First-principles data

Within r²SCAN ΔSCF on r²SCAN+rVV10 geometries, a surface Rh atom (bonded to 9 Rh, and to C of the adsorbate; 0.1 Å above the adsorbate-free surface's top heavy atom; one of 2 alike) beside intact adsorbed HfCp(NMe2)3 on pristine rhodium (111) substrate (areal coverage of 1.01 per square nanometer) (remark: its lab check passed, but had no case like this; partly dissociated, with a bond stretched by over 18%) is found to have a Rh 3d5/2 binding energy (referenced to the Fermi level, calibrated to one measured line) of 306.81 eV, an E_B(Rh 3d5/2) − E_B(substrate Rh 3d5/2) of -0.41 eV, a Rh 3d5/2 CLS in the initial-state approximation, relative to the substrate peak of -0.58 eV and a Rh 3d5/2 XPS shift due to final-state effects, measured from the substrate's own peak of 0.17 eV.

Within LC-ωPBE-D3(BJ)/SMD//B3LYP-D4, the aqueous cleavage of the Si-O bond of SiF-O at a corner of the prism Si6O9, on the edge between its two triangles, whose other corners bear H (a cluster model of SiO2) by acid hydrolysis with H3O⁺ (3 additional explicit H₂O, etchant at 1 mol L⁻¹, associative reaction path) (remark: this method missed its lab check; probably too high, as the hydronium must stay beside the bond) is found to have a G_rel of the product complex (25 °C, reference: infinitely separated reactants) of 43.2 kJ/mol.

Within rev-vdW-DF2, Au_Mo point defect in suspended monolayer 2H-MoSe2 (remark: such values missed their lab check) is found to have a transition level ε(0/-1) measured down from the CBM of 0.58 eV and a transition level ε(-1/-2) measured down from the CBM of -0.44 eV.

Within r²SCAN, As on Zr's site in monoclinic ZrO2 (P21/c) (net spin 1 μB at charge -2 and 0 μB at charge -3) (remark: one charge is never the lowest (negative U); the same atoms are lower as another defect; such barriers missed their lab check, and real ones can be far lower) is found to have a classical e⁻ capture barrier (CCD curve crossing, q_initial = -2) of 0.21 eV.

Gd on Al's site in rhombohedral LaAlO3 (R-3c) was studied in r²SCAN with HSE06 band edges, where its maximum stable charge state, q_max equals 1 e and its lowest stable charge state q equals 0.00 e.

An ordered monolayer of the sulfonic acid C6H6O3S (R-SO3H → RSO3* + ½ H2, R = phenyl) on bare Pt(111) was studied in BEEF-vdW on rev-vdW-DF2 geometries (remark: this kind of calculation missed its lab check; at one density or more, includes a rearrangement of the surface), where its surface density that minimises the energy per adsorbed molecule (3.75, 4.28 and 5 compared) equals 3.75 molecules/nm².

Within rev-vdW-DF2, Ir substituting for one Co atom 1.9 Å beneath the (0001) surface of ferromagnetic Co (remark: this method missed its lab check on pure metals) is found to have an E_sub (Ir from Ir(s), Co to FM Co(s)) of 0.32 eV and an energy of the impurity at this site relative to the same kind of site 4.0 Å deep (negative means more stable here) of 0.13 eV.

Si-site As complexed with Si-site vanadium in 4H-SiC (P6_3mc) (4H polytype, charge +1, spin 1/2, on the hexagonal site of Si and the quasi-cubic site of Si, about Cs symmetry, nucleus: Si with 4 C at 1.86 to 1.89 Å, 3.11 Å from the atom with the most spin, mean of 2 alike) was studied in DD-PBE0 on HSE06 geometries (remark: the isotropic part lacks core polarization), where its ²⁹Si isotropic hyperfine coupling constant equals -27.2 MHz and its ²⁹Si anisotropic hyperfine parameter b (with A∥ = a + 2b) equals -1.79 MHz.

Within GGA-PBEsol, a single Ni adatom at an A step (with a square microfacet) of Re(0001) (remark: the same calculation in r2SCAN+rVV10 missed its lab check on metal adatoms) is found to have a step-foot adsorption energy, E_ads = E(slab+atom) − E(slab) − E(atom) of -6.023 eV.

Within r²SCAN+rVV10, Pd_3 cluster on the clean RuO2(110) surface (lowest-energy structure found, unreacted with the surface) (remark: this method missed its lab check; the slab's magnetism may be an artefact; this method wrongly makes the bulk metal magnetic; a cluster changed between flat and heaped in this method) is found to have an energy per atom relative to the bulk metal of 1.28 eV.

The reaction O-H* + O-SiH(NMe2)2* → (O)2SiH(NMe2)* + HNMe2 (later ligand exchange; following O-H* + SiH(NMe2)3 → O-SiH(NMe2)2* + HNMe2; the grafted Si is bonded to one O of the surface) on hydroxylated monoclinic HfO2(001) surface bearing 7.6 bridging OH per nm² (periodic cell with a 1.06 nm² cross section) was studied in r²SCAN+rVV10, where its zero-point correction to the activation barrier equals 0.00 eV and its ZPE change from reactants to separated products equals -0.03 eV.

the third transition state in the aqueous cleavage of the Si-Si bond of SiF3-SiH2OH (a cluster model of silicon) by F⁻ (3 further explicit waters, etchant at 1 mol/L, associative path; at this point: 4 H transfers) was studied in B3LYP-D4/C-PCM, where its interatomic distance r(Si-Si) for the bond to the departing group equals 6.069 Å and its imaginary frequency (absolute value) equals 414 cm^-1.